CdPb2Se4Sn [#160], (11-20) surface plane, 4.2 Å thin film by SG4 => ionization energy 4.76 eV
orthorhombic CaO3V [#62], (100) surface plane, 8.0 Å thin film by HSE06 => magnetization M 0.20 μB per atom
Bi2Sb4Se4Te5 [Cm] by r2SCAN => computed E_gap 0.22 eV
Sc3PtC [Imma], neutral Sc vacancy (15-fold site), 30-atom cell, from the pure elements by MACE-MPA-0 (machine-learned potential) => formation energy 3.43 eV
MgBeZn2Te4 [Pm] by PBEsol => average distance d_avg from Be to the 4 nearest atoms 2.475 Å, average distance d_avg from Mg to the 4 nearest atoms 2.753 Å
C3LuN6Sc [#146] by r2SCAN => transverse elastic wave velocity in the polycrystal 2.835 km/s, elastic Debye temperature θ_D 388.6 K
Au5Cr [#65], neutral Cr vacancy defect (Vac_{Cr}), 24 atoms/cell by PBEsol+DMFT => maximum dynamically screened moment of a d shell in the paramagnetic state 4.433 μB, largest instantaneous d-electron local moment 4.502 μB
ordered TiTa0.75Nb0.25Te [#107] by rev-vdW-DF2 => formation energy -0.44 eV atom⁻¹
B6P5Sb [#8], neutral Sb-on-P antisite (Sb_{P}) (site 4 of 5), 48 atoms/cell by HSE06 => computed largest gap near E_F 1.176 eV, computed HOMO-LUMO gap 1.176 eV
Ag2CuIn4 [#12], (110) surface plane, 8.1 Å thin film by BEEF-vdW => computed E_gap 0.00 eV
Al2CoY [#63], (001) surface plane, 7.0 Å thin film by HSE06 => computed E_gap 0.00 eV
Al3As5B2 [#160], neutral B vacancy defect (Vac_{B}) (site 1 of 2), relative to the pure elements, supercell of 70 atoms by r2SCAN+SOC (remark: doubtful: it includes the strain energy of another functional's geometry) => formation energy 1.16 eV
PbSSeSn [#166] by MACE-MPA-0 (machine-learned potential) => c44 33.62 GPa, ν_VRH 0.304, longitudinal wave speed c_L in a polycrystal 3.416 km/s, transverse elastic wave velocity in the polycrystal 1.812 km/s, elastic Debye temperature θ_D 199.6 K
ordered Ga1.5Al0.5NP [#38], B-for-Al substitution (B_{Al}), site fraction 1/4 by r2SCAN+rVV10 => ΔE_sub 2.39 eV
As2Cu2Sr [#129] by LDA (remark: doubtful: it includes the strain energy of another functional's geometry) => formation energy -0.57 eV atom⁻¹
Fe5Sn [#12], (010) surface plane, 8.2 Å thin film by r2SCAN => average distance from each atom to its closest neighbor 2.462 Å, film thickness (nucleus to nucleus) 7.060 Å, minimum distance between any two atoms 2.410 Å
ordered Ta1.5Nb1.5Mo [#166] by r2SCAN => electronic density of states near the Fermi level (within about 0.4 eV) 1.083 states/eV per atom, G_H 38.21 GPa, aggregate Young's modulus Y (VRH) 108.0 GPa, ΔE_mix vs. Im-3m Ta3Mo5 and Im-3m Ta3Nb5 20.78 meV per atom, ν_VRH 0.413, longitudinal wave speed c_L in a polycrystal 4.611 km/s
Br4InK2Na [#10], neutral K vacancy defect (Vac_{K}) (site 2 of 2), relative to the pure elements, supercell of 32 atoms by LDA (remark: doubtful: it includes the strain energy of another functional's geometry) => formation energy 3.76 eV
As2CuMg2O8 [#2], neutral He interstitial (He_{i}), relative to the pure elements, supercell of 26 atoms by r2SCAN => formation energy 0.74 eV
RhTi2W [#123], (110) surface plane, 6.6 Å thin film by HSE06 (remark: doubtful: it includes the strain energy of another functional's geometry) => surface energy 2.82 J m-2
HfPt9Zn2 [#123], Au-for-Pt substitution (Au_{Pt}) (site 3 of 4), site fraction 1/18 by vdW-DF2 => electronic density of states near the Fermi level (within about 0.4 eV) 0.777 states/eV per atom
CGa2Mo2 [#194], Si-for-Ga substitution (Si_{Ga}), site fraction 1/16 by SOGGA (remark: doubtful: it includes the strain energy of another functional's geometry) => ΔE_sub -0.12 eV
InAl2NP2 [I-4m2] by HISS => computed min. direct gap 1.469 eV, hole conductivity effective mass (directional harmonic mean) 0.318 m₀
Ba2IrO6Zn [#225] by r2SCAN (remark: not the ground state) => highest spin moment of any atom 1.313 μB
AsGe2Ni9 [#123], Bi-for-Ge substitution (Bi_{Ge}), site fraction 1/8 by r2SCAN (remark: doubtful: the average over energy may be far from the value at the Fermi level itself, and can even change the other way) => electronic density of states near the Fermi level (within about 0.4 eV) 0.666 states/eV per atom
AlCaZn [#44] by SevenNet-l3i5 (machine-learned potential) => formation energy -0.33 eV atom⁻¹
caesium bismuth bromide [#164], I-for-Br substitution (I_{Br}) (next to 1 Bi), site fraction 1/18 by PET-OMat-S (machine-learned potential) => ΔE_sub 0.43 eV
AsMnO6Sr2 [#87] by HSE06 => computed largest gap near E_F 0.236 eV, computed HOMO-LUMO gap 0.236 eV, highest spin moment of any atom 3.478 μB
AgAu4Mg2Zn [#123], neutral Ag-on-Au antisite (Ag_{Au}), 32 atoms/cell by r2SCAN => electronic density of states near the Fermi level (within about 0.4 eV) 0.262 states/eV per atom
CuInCl4 [I-4] by PET-OMAD-S (machine-learned potential) (remark: doubtful: it relaxed to a cell whose proportions differ from the given one's by over 8%) => G_H 4.78 GPa, aggregate Young's modulus Y (VRH) 10.81 GPa, c11 8.49 GPa, c12 -0.27 GPa, c13 5.17 GPa, c33 14.87 GPa
Al2GeSe [#122], S-for-Se substitution (S_{Se}), site fraction 1/10 by r2SCAN => cell parameter a 5.702 Å, lattice parameter c 11.54 Å, average nearest-neighbor distance at the 4-coordinate dopant site 2.451 Å, ΔV_atom/V_atom -0.794 %
CaMgSe4Zn2 [#38] by PET-OMAD-S (machine-learned potential) (remark: doubtful: the cell and its end members may not have kept one structure) => ΔE_mix vs. Cmmm MgZnSe2 and Cmmm CaZnSe2 12.14 meV per atom